[r2SCAN] GaCa3O(110) surface (Pm-3m), terminated by 0.5 Ca (out of 2 Ca), with CaGaO beneath: work function = 3.0 eV
[r2SCAN] Zn5NbTi6(001) surface (Cmmm), terminated by 3 Zn, with 3 Ti beneath: work function = 4.2 eV
[r2SCAN] PtPdLa2(011) surface (Amm2), La-terminated, with Pd beneath: work function = 2.2 eV
[r2SCAN] InPd2Y2(110) surface (P4/mbm), terminated by half a plane of Y, with 2 In beneath: work function = 3.8 eV
[r2SCAN] Al3Dy(0001) surface (R-3m), Dy-terminated, with 3 Al beneath: work function = 4.0 eV
[r2SCAN] dihafnium silicide (Hf2Si) (I4/mcm), (100) face, Hf-terminated, with Si beneath: work function = 2.9 eV
[r2SCAN] Heusler TmAu2In (Fm-3m), (110) surface, ending in TmAu2In over TmAu2In: work function = 4.1 eV
[r2SCAN] IrCu2O5(20-1) surface (C2/c), terminated by 1.5 O (out of 2 O), with O and Cu beneath: work function = 6.3 eV
[r2SCAN] CoHfGe(001) surface (Pnma), Co-terminated, with Ge beneath: work function = 4.5 eV
[r2SCAN+rVV10] ordered Ba0.25Sr0.75Cu(0001) surface (P3m1), Ba-terminated, with 2 Cu beneath: work function = 2.7 eV
[r2SCAN] Ga4V2Zr(110) surface (I4/mmm), ZrGa2-terminated, with Ga beneath: work function = 4.0 eV
[r2SCAN] YCu4Al8 (I4/mmm), (110) surface, ending in half a plane of YCu2 over 2 Al: work function = 3.6 eV
[r2SCAN] Ga2Mn3Tb3Si(11-20) surface (P-62m), Mn-terminated, with 2 Tb beneath: work function = 2.9 eV
[r2SCAN] Ga2Co3Fe(10-11) surface (P-3m1), terminated by half a plane of Ga, with 3 Co beneath: work function = 4.5 eV
[r2SCAN] TiSc4N4(101) surface (I4/m), Sc-terminated, with N, Sc and N beneath: work function = 2.8 eV
[r2SCAN+rVV10] BaCaSb4 (Pm), (10-2) surface, ending in half a plane of Sb over Sb and Ba: work function = 3.6 eV